Calculated properties

Compound	Symmetry	Theory	Remark	Energy of formation [eV per atom]
GeSc2Se2Te2	#44	optB88-vdW	-	-1.0
Sr2RuNbO6	#123	r2SCAN meta-GGA	doubtful: it includes the strain energy of another functional's geometry	-2.7
ZrGeCl6	#162	rev-vdW-DF2	-	-1.5
ordered Hg0.5Zn0.5SnSe2	#129	MACE-MPA-0 (machine-learned potential)	doubtful: it includes the strain energy of another functional's geometry	-0.2
CsPbI2Br perovskite	P4/mmm	GGA-PBEsol	-	-1.2
HfSSe	P3m1	revTPSS	doubtful: it includes the strain energy of another functional's geometry	-1.5
Nb2PbS	#44	revTPSS	doubtful: it includes the strain energy of another functional's geometry	-0.2
NaBiS2	#187	r2SCAN meta-GGA	-	-0.5